At the MACE-MPA-0 (machine-learned potential) level, the (100) surface of tetragonal AgRuSrP (space group P4/nmm, no. 129) (d_slab = 6.0 Å) shows a surface formation energy of 0.9 J/m².
According to PET-OMat-S (machine-learned potential), the (010) surface of orthorhombic Ru6ZrHf5 (space group Cmmm, no. 65) (d_slab = 6.8 Å) has a surface formation energy of 2.2 J/m².